First-principles data

bare monoclinic HfO2(001), C atom (bonded to O and Mo, and to O of the surface) of intact adsorbed Mo(CO)6, coverage 0.95 per nm² by r2SCAN+rVV10 (remark: the surface is metastable, as it has a lower form; a bond of the surface opens) => carbon–oxygen bond length 1.37 angstrom, carbon–molybdenum bond length 2.19 angstrom, carbon–oxygen bond distance to the surface 1.27 angstrom, vertical distance above the highest heavy atom of the adsorbate-free surface 1.0 angstrom